Simulation summary

second transition state in the aqueous oxidation of the Si-Si bond of SiF3-SiH2CH3 (a cluster model of carbon-doped silicon) by H2O2, 3 further explicit waters, etchant at 1 mol/L, multistep oxidation; at this point: Si-O forms, Si-Si breaks, O-O breaks and H transfer by ωB97M-V/SMD//B3LYP-D4 => bond order (Wiberg) of the Si–Si linkage to the departing fragment 0.70, charge of the central Si in Knizia's intrinsic atomic orbital scheme 1.71 e, IAO-derived partial atomic charge on the Si being displaced 0.54 e
second transition state in the aqueous cleavage of the Si-Si bond of Si(OH)F-Si on an edge of a ten-atom cage cut from silicon and capped with H, as on a (100) face (a cluster model of silicon) by water (helped by H3PO4), 3 further explicit waters, etchant at 1 mol/L, associative path; at this point: Si-Si breaks by ωB97M-V/SMD//B3LYP-D4 => bond order (Wiberg) of the Si–Si linkage to the departing fragment 0.09, charge of the central Si in Knizia's intrinsic atomic orbital scheme 1.54 e, IAO-derived partial atomic charge on the Si being displaced -0.43 e